Simulation summary

crystal & symmetry & case & theory & result \\
\hline
GaAl$_2$BAs$_4$ & Cm, #8 & neutral missing Al atom (v$_{Al}$) (site 1 of 2), 32-atom cell & r²SCAN & mean outward displacement of first-shell atoms from the defect site -0.114 angstrom; displacement d$_{max}$ of the most displaced host atom 0.528 angstrom \\
ordered Ga$_{0.5}$Al$_{0.5}$Sb & R3m, #160 & (11$\bar{2}$0) surface, 4.3 Å film & GGA-PBEsol & specific surface energy 0.51 J m⁻² \\